Formula  Symmetry  Method  Modulus of elasticity in shear [GPa]  Modulus of elasticity [GPa]
MgSrPI  #156  DFT-r2SCAN  18  47